{"formula": "magnesium metasilicate perovskite", "case": "compare: structure", "xc": "PBEsol against the same structure relaxed again", "energy in PBEsol above the lower structure in its try's report [meV per atom]": 139}
{"formula": "boron oxide-II", "case": "compare: structure", "xc": "PBEsol against the same structure", "energy in PBEsol above the lower structure in its try's report [meV per atom]": -33}